Calculated properties

When Cu3Pd (P63/mmc) is calculated with PBEsol, the formation enthalpy is -0.08 eV per atom.
We ran BLYP on PtFeSi2 (P4/mmm) (remark: doubtful: it includes the strain energy of another functional's geometry) and found that its formation enthalpy is 0.11 eV per atom.